Simulation summary

According to r2SCAN with a full core hole, an O atom (neighbours Zn at 1.91 Å (which has 4 O), In at 2.09 Å (6 O), In at 2.18 Å (6 O), In at 2.64 Å (5 O)) in non-crystalline In-Zn oxide of metal composition In:Zn = 2:1 (defect-free, quenched sample 6, 1 eV broadening, energy scale calibrated to ZnO's measured peak) (remark: not checked against measurements; a learned potential made the glass) has an O K-edge σ_abs at peak 1 of 3 of 1.03 Mb, an O K-edge absorption cross section at the 2nd of 3 peaks of 0.91 Mb and a σ_abs at the 3rd of 3 O K-edge peaks of 0.57 Mb.
At the DD-PBE0 on HSE06 geometries level, the N–Ta complex (N_O–Ta_Hf) in hafnium oxide (Pca2₁) (charge +1, spin 1/2, on the O site with 3 Hf at a mean 2.10 Å, about C1 symmetry, nucleus: Hf with 6 O at 2.03 to 2.24 Å and 1 N at 2.26 Å, 2.26 Å from the atom with the most spin) (remark: hardly checked against measurements for such a metal; the electron may be partly the host's own; the isotropic part lacks core polarization) shows a ¹⁷⁷Hf isotropic hyperfine parameter a_iso of -17.1 MHz and an axial part (A∥ − A_iso)/2 of the ¹⁷⁷Hf hyperfine tensor of -0.37 MHz.
According to r2SCAN+rVV10, substitutional Ti on the Co site at the coincidence-site-lattice interface between Si-terminated CoSi₂(111) and bilayer graphene (most stable site, one solute atom per 1.10 nm², matched at 3:7 surface cells, rotated by 10.9°, graphene strained by 0.1% and 0.1%) (remark: an idealized interface, with no sites tried inside the graphene; a lower, rearranged form isn't counted) has a shortest Ti-Si distance from the solute of 2.55 angstrom, a shortest Ti-Co distance from the solute of 3.34 angstrom, a shortest Ti-C distance from the solute of 3.49 angstrom, a Bader charge of solute Ti of 1.25 e and a Voronoi volume of the Ti solute of 18.8 Å3.
According to harmonic transition-state theory on r2SCAN+rVV10//rev-vdW-DF2, the reaction Ru(Me-amd)2(CO)2* → Ru(CH3NC(CH3)NCH2)(Me-amd)(CO)2* + H* on Ru(0001) precovered with 15.7 Zn per nm² (1.59 nm² cell, Me-amd: N,N'-dimethylacetamidinate) (remark: the same calculation in rev-vdW-DF2 missed its lab check on clean surfaces' barriers; may be too fast, as any rise to the separated fragments isn't counted) has a log10 k_fwd (s⁻¹) at 200 °C of 0.4, a log10 k_fwd (s⁻¹) at 300 °C of 2.5, a log10 k_fwd (s⁻¹) at 400 °C of 3.9 and a log10 of the probability of reaction per surface impingement from the gas at 300 °C of -10.0.
At the LAK on r2SCAN geometries level, an O atom (bonded to 1 In and 2 Ga; 3.70 Å from the defect) at an O vacancy (charge 0; the missing O was bonded to 2 In and 1 Ga; nearest metals Ga at 1.5 Å, In at 2.4 Å, In at 2.5 Å, Zn at 2.9 Å and Ga at 2.9 Å) in amorphous phase of In-Ga-Zn-O with 2:3:1 cation stoichiometry (remark: such values missed their lab check; a learned potential made the glass) shows a ¹⁷O QCC (C_Q) of 4.32 MHz.
According to r2SCAN+rVV10, ClF₃ on θ = 0.5 ML O (threefold hollows, 2×1) on W(110) (coverage 0.88 per nm², reacted: split into Cl (on W) and 3 × F (on W), 3 Cl-F bonds opened) has a shortest Cl-W bond length between adsorbate and surface of 2.47 angstrom and a shortest F-W bond length between adsorbate and surface of 2.06 angstrom.
At the LAK on r2SCAN geometries level, a Ga atom (bonded to 4 O; 3.61 Å from the defect) at interstitial H (charge +1; as a hydroxyl; nearest metals Ga at 2.3 Å, Zn at 2.6 Å, Zn at 2.6 Å, Ga at 3.1 Å and Zn at 3.1 Å) in non-crystalline Ga-Zn oxide of metal composition Ga:Zn = 2:1 (remark: such values missed their lab check; a learned potential made the glass) shows a ⁷¹Ga NMR quadrupolar coupling parameter C_Q of 21.3 MHz.
At the r2SCAN+rVV10 level, BF3 adsorbed on bare Pt(111) (coverage 0.94 per nm², intact) shows a net atoms-in-molecules (Bader) charge on the adsorbate of -0.05 e and an adsorbate-induced work function change of -0.07 eV.
According to PBEsol ΔSCF on r2SCAN+rVV10 geometries, a C atom (bonded to 3 H and C; one of 3 alike) of intact adsorbed AsH2(tBu) on clean Cu(111) (coverage 1.14 per nm²) (remark: not checked against measurements; the hole is probably overscreened in this small cell) has a core-level C 1s binding-energy shift (relative to C bonded to 3 H and C in gaseous AsH2(tBu), after adding the adsorbate-free surface's work function) of -0.77 eV.
At the RPBE on r2SCAN geometries level, dissolved Sc in titanium nitride (Fm-3m) (rich limits set by the pure elements or spontaneous vacancies, ignoring other compounds) (remark: the same calculation in r2SCAN missed its lab check) shows an equilibrium E_a for Ti-vacancy-assisted diffusion from the ground-state site, Ti-rich of 5.34 eV and an activation energy for Ti-vacancy-mediated diffusion at equilibrium under N-rich conditions, referenced to the most stable site of 3.57 eV.
According to DD-RSH-CAM + a hydrogenic model with r2SCAN's band mass, a substitutional I impurity at the P site (I_P) in In₄AsP₃ (P-43m) (an ordered alloy) has a trap level E_t − E_v (+2/+1) of 1.15 eV, a trap depth E_c − E_t (+2/+1) of 0.03 eV, a trap level E_t − E_v (+1/0) of 1.18 eV and a trap depth E_c − E_t (+1/0) of 0.00 eV.
According to DFT (r2SCAN), the P–vacancy complex (P_S–V_Mo) in molybdenite (molybdenum disulfide) (P6₃/mmc) (2H polytype, at the measured lattice, charge -3, C1 but nearly Cs symmetry, atom: the defect's P, with 1 S and 2 Mo as neighbours) (remark: the structure may be metastable in r2SCAN) has an Einstein frequency along the stiffest axis (all other atoms fixed) of 401 cm^-1, an Einstein-oscillator wavenumber ν̃_E for one atom vibrating along its second-stiffest axis in an otherwise rigid lattice of 281 cm^-1 and a lowest vibrational wavenumber from the single-atom partial Hessian (all other atoms frozen) of 219 cm^-1.
According to HSE06 on r2SCAN geometries, aluminum arsenide (F-43m) (under a constant hydrostatic pressure of 4 GPa, in tension along [111], other stresses relaxed, stress and strain counted from the hydrostatic state) (remark: not checked against measurements) has an ideal tensile strength estimated at the r2SCAN peak strain of 19.9 GPa.
At the LAK on r2SCAN geometries level, an In atom (neighbours O at 2.12, 2.14, 2.15, 2.20, 2.21 and 2.22 Å; nearest metal Ga at 3.15 Å; 2.69 Å from the defect) at interstitial H (charge +1; as a hydroxyl; nearest metals In at 2.5 Å, In at 2.7 Å, Ga at 2.7 Å, In at 2.7 Å and In at 2.9 Å) in non-crystalline In-Ga oxide of metal composition In:Ga = 2:1 (remark: such values missed their lab check, which had only other elements; a learned potential made the glass; the sign means little, as η is near 1) shows a ¹¹⁵In quadrupolar coupling constant C_Q of -140 MHz and an EFG tensor asymmetry of 0.97.
According to r2SCAN ΔSCF on r2SCAN+rVV10 geometries, a Cl atom (in Cl3Zr; bonded to Zr, and to Al of the surface) of reacted ZrCl4 (split into Cl3Zr (on Al and O) and Cl (on Al)) on bare a-Al₂O₃ (coverage 0.90 per nm²) (remark: its lab check passed, but had no case like this; one small patch, and a learned potential made the glass; other products may be lower) has a Cl 2p3/2 BE (vs. E_vac of the adsorbate-free surface, one-point calibration to experiment) of 206.05 eV.
According to HSE06 (relaxed in HSE06), the Cl_O defect in a-In-Ga-Zn-O with a cation ratio of In:Ga:Zn = 1:1:2 (at an O site originally bonded to Ga at 1.88 Å, Zn at 2.02 Å, Zn at 2.07 Å, Zn at 2.08 Å, Fermi level at the conduction band minimum, against ½Cl2 and ½O2) (remark: a learned potential made the glass; not checked against measurements; one site in one model; may include the glass's own relaxation) has a charged-state formation energy (q = +1) of 1.49 eV.
At the HISS level, the Al–H complex (Al_Si–Hᵢ) in α-quartz silica (P3₂21) (net spin 1 μB at charge +1 and 0 μB at charge 0) (remark: from an extrapolated curve; such values missed their lab check) shows a reorganisation energy λ for q = +1, starting at the q = 0 equilibrium geometry of 1.30 eV and a Huang–Rhys S of the final charge state +1 after a vertical transition at the geometry of charge state 0 of 24.
According to DD-PBE0 on HSE06 geometries, the F–F complex (F_N–F_N) in gallium nitride (charge +1, spin 1/2, about C1 symmetry, nucleus: Ga with 1 F at 1.88 Å, 2 N at 1.92 to 1.93 Å and 1 Ga at 2.51 Å, 3.19 Å from the atom with the most spin) (remark: this charge is never the stable one) has a C_Q(⁶⁹Ga) of 47.8 MHz and a ∫(ρ↑ − ρ↓) dV over the atom's Voronoi cell of 0.159 electrons.
According to optB86b-vdW on r2SCAN geometries, a substitutional Bi impurity at the Si site (Bi_Si) in cobalt disilicide (Fm-3m) (remark: not checked against measurements) has a Bi impurity formation energy, referenced to bulk Bi and bulk Si of 3.20 eV.
At the harmonic transition-state theory on RPBE//rev-vdW-DF2 level, BH₃* + F* → BH₂* + HF* on Mo(321) predosed to 10.8 F per nm² (1.11 nm² cell) shows a log10 of the backward rate constant in site⁻¹ s⁻¹ at 300 °C and unit coverages of 5.7.
According to hybrid DFT (HSE06), polar orthorhombic (Pca21) Hf0.75Zr0.25O2 with Ge on 3.12% of the cation sites (stress-free, one quasi-random Hf23Zr8GeO64 cell) (remark: not checked against measurements) has a unit-cell parameter a of 5.267 angstrom, a unit-cell dimension along the b axis of 5.029 angstrom and a unit-cell edge c of 5.061 angstrom.
According to HSE06+rVV10 on r2SCAN+rVV10 geometries, lone Sc atom on a substrate-free pristine 1T-HfSe₂ single layer (remark: not checked against measurements) has an activation energy for penetration of the sheet from the site where it lands of 2.51 eV.
According to DFT (r2SCAN), a Zn atom (bonded to 4 O; to 5 O without the defect; 2.35 Å from the defect) at an O vacancy (charge +2; the missing O was bonded to 4 Zn; nearest metals Zn at 2.0 Å, Zn at 2.4 Å, Zn at 2.8 Å, Zn at 2.8 Å and Zn at 3.1 Å) in non-crystalline In-Zn oxide of metal composition In:Zn = 1:2 (remark: not checked against measurements; a learned potential made the glass; includes a lasting rearrangement of the glass; without the cell's charged background, about 0.2 eV higher per unit of positive charge; with the core hole its sign may differ) has an initial-state contribution to the Zn 1s binding energy shift from the average over Zn atoms in the defect-free film of 0.40 eV and an initial-state ΔBE(Zn 1s) vs. the same atom without the defect of 0.57 eV.
According to r2SCAN-D4/SMD//B3LYP-D4 with no outer waters, the substitution of C₇H₆N₂ for H₂O in aqueous [Cu(H₂O)₆]²⁺ to form [Cu(C₇H₆N₂)(H₂O)₅]²⁺ (ligand, in any protonation state: benzimidazole) (remark: the same calculation in ωB97M-V/SMD missed its lab check; the method's mean absolute error on like measurements is 10.1 log units) has a log stability constant (log₁₀ K) at 25 °C of 5.4.